Simulation summary

With one-shot HSE06 on r2SCAN+rVV10 orbitals and geometries, we obtain for a free-standing (011) film of 4 cation layers cut from polar orthorhombic (Pca21) Hf0.5Zr0.5O2 (polar axis c, Hf and Zr in alternate planes, with 3 H2O taken up on each face and 1 × (H⁺ taken off on the positive face and H⁺ added on the negative face) per 37 Å² cell) (remark: not checked against measurements; sensitive to the arrangement of H; the k-mesh can miss a band edge) an ionisation energy (polarization's positive face) of 7.52 eV, an ionisation energy (polarization's negative face) of 6.68 eV, an electron affinity (polarization's positive face) of 1.83 eV, an electron affinity (polarization's negative face) of 0.99 eV and a theoretical band gap (counting any surface states) of 5.69 eV.
With one-shot HSE06 on r2SCAN+rVV10 orbitals and geometries, we obtain for an isolated slab with 12 metal-atom layers built from bulk ferroelectric Pca21 HfO<sub>2</sub> in the (110) orientation (without surface passivation, polar axis along [001]) (remark: this method missed its lab check; the k-mesh can miss a band edge) an ionisation energy (from the bulk band edge, mean of both faces) of 7.01 eV.
With r2SCAN+rVV10, we obtain for a substrate-free ZrO<sub>2</sub> film 6 cation layers thick, cut parallel to the (010) plane of the antipolar Pbca crystal (orientation referred to a 10.1 Å × 5.3 Å × 5.1 Å cell, in-plane strain ε<sub>xx</sub> = ε<sub>yy</sub> = +3%, uncovered faces) (remark: not checked against measurements; it may have no barrier to the lower form; only metastable; the k-mesh can miss a band edge) an ionisation energy (mean of both faces) of 8.17 eV, an electron affinity (mean of both faces) of 4.01 eV and a theoretical band gap (counting any surface states) of 4.15 eV.